When a neutral As vacancy (site 4 of 5) in GaAl5As5Sb (space group Pm) (48-atom cell) is calculated with HSE06, the calculated largest gap near E_F is 0.453 eV, the calculated HOMO-LUMO gap is 0.453 eV, the total magnetization of the cell is 1 Bohr magnetons and the maximum spin magnetic moment on a single atom is 0.082 Bohr magnetons. We ran TASK on tetragonal SrCaSb (space group I4/mmm) and found that its effective mass of electrons is 0.75 m0. When a S atom occupying a Te lattice site in rhombohedral GaBiTe2 (space group R-3m) (on 1 of 14 sublattice sites) is calculated with rev-vdW-DF2 (remark: doubtful: it includes the strain energy of another functional's geometry), the energy of substitution is -0.30 eV. We ran LDA on tetragonal Ba2AgSbO6 (space group I4/m) (remark: doubtful) and found that its m_h* (harmonic average over directions) is 2.363 m0. We ran PBEsol on Zr6Ru5Pd (space group Immm) and found that its D(E) averaged from about 0.4 eV below to about 0.4 eV above E_F is 0.582 states/eV per atom, its G_VRH is 61.69 GPa, its Young's modulus (Voigt–Reuss–Hill average) is 167.0 GPa, its Poisson's ratio (Hill) is 0.353, its aggregate compressional wave velocity V_P is 5.378 km s⁻¹ and its transverse acoustic velocity v_T in polycrystalline form is 2.562 km s⁻¹. We ran HISS+SOC on the (110) orthorhombic TlCuZrSe3 surface (space group Cmcm) (slab thickness = 3.7 Å) and found that its calculated energy band gap is 1.21 eV. We ran PBEsol on the (101) tetragonal Nb5Mo4Ru surface (space group P4/mmm) (slab thickness = 12.5 Å) and found that its surface energy is 3.25 J/m2. We ran PBEsol on a neutral Al-on-As antisite in In3AlAsSb3 (space group C2) (48-atom cell, from the pure elements) (remark: doubtful) and found that its defect formation energy is 1.91 eV. When rhombohedral ordered In0.4Ga0.6P0.2Sb0.8 (space group R3m) is calculated with rev-vdW-DF2, the calculated energy band gap is 0.00 eV. When a (110) surface slab of Ba2AuP (approximately 8 Å thick, indexed in the unit cell of the ordered structure) is calculated with TASK, the E_vac − E_CBM is 1.45 eV. When tetragonal YSi2 is calculated with HSEsol, the D(E) averaged from about 0.4 eV below to about 0.4 eV above E_F is 0.330 states/eV per atom. When monoclinic Sr2P2O7 (space group C2/m) is calculated with HSE06, the calculated energy band gap is 6.69 eV.